First-principles data

Task: estimate the r2SCAN result for Sn$_{2}$Zr (space group P6$_{2}$22, hexagonal).
Answer: absorptive part of the interband relative permittivity at 3 eV 17 and absorptive part of the interband relative permittivity at 5 eV 16

Task: estimate the r2SCAN result for ScMg14Zr (space group P4/mmm).
Answer: absorptive part of the interband relative permittivity at 0.5 eV 76, absorptive part of the interband relative permittivity at 0.75 eV 79, absorptive part of the interband relative permittivity at 1 eV 59, absorptive part of the interband relative permittivity at 1.25 eV 43, absorptive part of the interband relative permittivity at 1.5 eV 39 and absorptive part of the interband relative permittivity at 2 eV 20